First-principles data

Compound & Symmetry & System & Theory & Remark & Result & measured \\
\hline
CaLa2O4 & Fd-3m & neutral Ca vacancy, 28-atom cell & r²SCAN50 & doubtful & theoretical widest gap near the Fermi level 3.854 eV & - \\
Nb2WMo3 & Cmmm & (010) surface, 13.5 Å film & r²SCAN+SOC & doubtful & density of states within about 0.2 eV of the Fermi level 0.588 states/eV per atom & - \\
Cs2KNiF6 (cesium potassium nickel fluoride) & Fm-3m & - & PBEsol & - & net moment 0.1 μB per atom & - \\
Pt7Au2 intermetallic & P-31m & (0001) surface, d_slab = 13.7 Å & r2SCAN & - & theoretical band gap 0.0 eV & - \\
W5Ag intermetallic & - & (010)-oriented film, thickness ≈ 14 Å, indexed as {100} in the underlying cubic cell, Re substituted for the outermost W & r2SCAN & - & work function 4.4 eV & - \\
Cr23C6 (chromium carbide) & Fm-3m & rhenium dopant on a chromium site (12-fold site), substituted fraction x = 1/23 & r²SCAN+rVV10 & - & density of states within about 0.4 eV of the Fermi level 0.775 states/eV per atom & - \\
MgGa2 & I4/mmm & In substituting for Mg, 1 in 9 & PET-OMat-S (machine-learned potential) & - & substitution energy 0.3 eV & - \\
neptunium dodecaboride & Fm-3m & (001) surface, d_slab = 3.7 Å & LDA & - & net moment 0.3 μB per atom & - \\
c-trizirconium tetranitride & - & strontium dopant on a zirconium site, substituted fraction x = 1/12 & HSE06 & - & theoretical widest gap near the Fermi level 1.043 eV; theoretical gap between filled and empty levels 0.000 eV & undoped Zr3N4 (cubic (c-Zr3N4), I-43d): band gap = 1.6 eV \\
Sr2AuZn3 intermetallic & Fmmm & neutral vacant zinc site (site 2 of 2), 36-site supercell & r²SCAN+SOC & - & density of states within about 0.4 eV of the Fermi level 0.585 states/eV per atom & - \\
MgCd2Zn3Se6 (magnesium cadmium zinc selenide) & P3m1 & neutral vacant cadmium site (site 2 of 2), 36-site supercell & rMS-RPBEl & doubtful: the moment doesn't fit the electron count, so bands are partly filled on this k-mesh & net spin moment of the cell 0.795 μB; largest spin moment on one atom 0.119 μB & - \\
Fe2PdPtTe8 (iron palladium platinum telluride) & C2/m & - & r2SCAN & - & net moment 0.2 μB per atom & - \\
Pt2CuIn intermetallic & P4/mmm & - & r2SCAN & - & elastic constant C33 251.9 GPa; elastic constant C44 80.77 GPa; Poisson's ratio (Hill average) 0.340; longitudinal speed of sound in a polycrystal 4.301 km/s; transverse speed of sound in a polycrystal 2.118 km/s; elastic Debye temperature 284.2 K & - \\
WMoC (tungsten molybdenum carbide) & Pca21 & - & r2SCAN & - & energy of formation -0.1 eV per atom & - \\
copper(I) tetracyanoborate & P-43m & zirconium dopant on a copper site, substituted fraction x = 1/4 & HSE06 & - & theoretical widest gap near the Fermi level 2.539 eV; net spin moment of the cell 1 μB; largest spin moment on one atom 0.516 μB & - \\
Mg3YPd4 intermetallic & P4/mmm & neutral vacant palladium site, 32-atom simulation cell, with respect to the elemental phases & mBEEF & doubtful: it includes the strain energy of another functional's geometry & defect formation energy 1.7 eV & - \\
cubic niobium-three-tin & - & zinc dopant on a tin site, substituted fraction x = 1/8 & PBEsol & - & substitution energy 1.2 eV & - \\
ordered PbS0.4Se0.6 & Immm & (001) surface, d_slab = 10.6 Å & LDA & doubtful: it includes the strain energy of another functional's geometry & surface energy 0.7 J/m² & - \\
ZnCdO4 & P21/c & - & r2SCAN & doubtful & mean electron mass 1.33 electron masses & - \\
Mg2NbN3 (magnesium niobium nitride) & C2/c & - & HSE06 & - & mean electron mass 0.60 electron masses & - \\
ordered MoSe1.5Te0.5 & - & arsenic dopant on a selenium site (site 2 of 3) in a sheet, substituted fraction x = 1/18 & LDA & doubtful & work function 5.6 eV & - \\
ordered In0.875Ga0.125Te0.25Se0.75 & P3m1 & - & rVV10 & - & theoretical gap between filled and empty levels 0.000 eV & - \\
Ba2Ir3O8 & C2/m & - & HSE06 & - & theoretical band gap 0.0 eV & - \\
Rb2SeF4Br2 & I4/mmm & - & r2SCAN & - & lattice constant a 7.189 Å; lattice constant c 9.043 Å & - \\